| formula | symmetry | case | method | result |
|---|---|---|---|---|
| Ba2AgAuO4 | No. 123 | - | GAM | density of electronic states g(E) within roughly 0.4 eV on either side of the Fermi level 0.757 states/eV per atom |
| Ba2Pd4ZnAs3 | No. 115 | Au at the Pd position (AuPd) (site 2 of 3), 1 in 16 | DFT-HSE06 | density of electronic states g(E) within roughly 0.4 eV on either side of the Fermi level 0.363 states/eV per atom |
| Ru2Co3Ni | No. 6 | neutral interstitial B (B_{i}), 36-atom cell | r2SCAN+rVV10 | density of electronic states g(E) within roughly 0.4 eV on either side of the Fermi level 0.978 states/eV per atom; near-EF spin polarization -26.57 %; cell spin magnetic moment 39.03 Bohr magnetons; largest on-site spin moment 2.018 Bohr magnetons |
| ScRhAu2 | No. 123 | Hf at the Sc position (HfSc), 1 in 8 | r2SCAN+SOC | density of electronic states g(E) within roughly 0.4 eV on either side of the Fermi level 0.219 states/eV per atom |
| WTi3O8 | No. 5 | - | DFT (LDA) | density of electronic states g(E) within roughly 0.4 eV on either side of the Fermi level 0.671 states/eV per atom; near-EF spin polarization 23.58 %; largest on-site spin moment 0.302 Bohr magnetons |
| Ti2PbN | No. 166 | - | HISS | density of electronic states g(E) within roughly 0.4 eV on either side of the Fermi level 0.419 states/eV per atom |
| Ta2MoVS8 | No. 25 | Cl at the S position (Cl_{S}) (next to 2 Ta and 1 V), 6.25% Cl | vdW-DF-C09 | density of electronic states g(E) within roughly 0.4 eV on either side of the Fermi level 0.522 states/eV per atom; cell spin magnetic moment 0.001 Bohr magnetons; largest on-site spin moment 0.001 Bohr magnetons |
| WCr4Al | No. 216 | - | SCAN | density of electronic states g(E) within roughly 0.4 eV on either side of the Fermi level 0.589 states/eV per atom |
| Ta11W | Cmmm | - | DFT-PBEsol | density of electronic states g(E) within roughly 0.4 eV on either side of the Fermi level 1.210 states/eV per atom; G_VRH 75.17 GPa; Young's modulus (Voigt–Reuss–Hill average) 202.0 GPa; isotropic Poisson ratio (VRH) 0.343; speed of sound (longitudinal, polycrystalline) 4.279 km s⁻¹; polycrystalline shear wave velocity 2.090 km s⁻¹ |
| Sc3Ni2Ga | No. 123 | - | r2SCAN+rVV10 | density of electronic states g(E) within roughly 0.4 eV on either side of the Fermi level 0.612 states/eV per atom |
| Au4Ag2Cd3 | C2/m | - | DFT-HSE06 | density of electronic states g(E) within roughly 0.4 eV on either side of the Fermi level 0.239 states/eV per atom |
| MgPd5Ga2 | No. 139 | - | DFT-PBEsol | density of electronic states g(E) within roughly 0.4 eV on either side of the Fermi level 0.271 states/eV per atom |